Computed values

In0.5625Al0.4375As/Al0.375Ga0.625As0.5625Sb0.4375 heterostructure, pseudomorphic on InP(001) by HSE06+SOC => band offset CBM(second layer) − CBM(first layer) 0.357 eV, band offset VBM(first layer) − VBM(second layer) -0.434 eV, calculated E_g(first layer) 1.293 eV, calculated E_g(second layer) 1.216 eV
Pd in contact with Ga2AsSb(110) by r²SCAN with HSE06 band edges (remark: this method failed a lab check: a barrier's change between two contacts on one III–V crystal; this method failed a lab check: a barrier's change between two nitrides or other such compounds on Si or Ge) => Schottky barrier to the conduction band 0.24 eV, Schottky barrier to the valence band 0.17 eV
Hg0.6875Mg0.3125Se0.9375Te0.0625/Hg0.5625Mg0.4375S0.6875Te0.3125 on ZnTe(001) by HSE06+SOC => band offset CBM(second layer) − CBM(first layer) 0.436 eV, band offset VBM(first layer) − VBM(second layer) 0.060 eV, calculated E_g(first layer) 0.635 eV, calculated E_g(second layer) 1.132 eV
In0.5625Ga0.4375As/In0.9375Ga0.0625P heterostructure, pseudomorphic on InP(001) by HSE06+SOC => band offset CBM(second layer) − CBM(first layer) 0.330 eV, band offset VBM(first layer) − VBM(second layer) 0.434 eV, calculated E_g(first layer) 0.601 eV, calculated E_g(second layer) 1.365 eV
film of B27-TiB(101) on cubic Mg2Ge(111) by r²SCAN+rVV10 (remark: this method failed a lab check: work of separation) => work of separation per unit area 2.26 J m⁻²
SnO2-terminated BaSnO3(001) (cubic perovskite type) with a Tl(0001) overlayer by r²SCAN+rVV10 with HSE06 band edges => Schottky barrier to the conduction band -0.14 eV
film of cubic V3Sn(100) on cubic CsPbCl3(100) by r²SCAN+rVV10 => closest atomic contact across the interface 2.29 angstrom, interfacial dipole -0.82 eV
Zr in contact with AlN(10-10) by r²SCAN with HSE06 band edges (remark: this method failed its lab check) => Schottky barrier to the conduction band 2.54 eV, Schottky barrier to the valence band 3.07 eV
film of monoclinic NbSb2(10-1) on cubic ZrO2(111) by r²SCAN+rVV10 (remark: this method failed a lab check: work of separation) => work of separation per unit area 0.34 J m⁻²
tetragonal Ba3SiO5(112)/rhombohedral MgTiO3(10-14) stack by r²SCAN+rVV10 with HSE06 band edges => band offset VBM(film) − VBM(substrate) 3.82 eV, band offset CBM(film) − CBM(substrate) 3.49 eV
film of hexagonal Re(10-11) on sillenite Bi12GeO20(110) by r²SCAN+rVV10 (remark: this method failed a lab check: work of separation) => work of separation per unit area 2.43 J m⁻²
film of fluorite-type NiSi2(111) on rock-salt LuN(100) by r²SCAN+rVV10 (remark: this method failed a lab check: work of separation) => work of separation per unit area 1.77 J m⁻²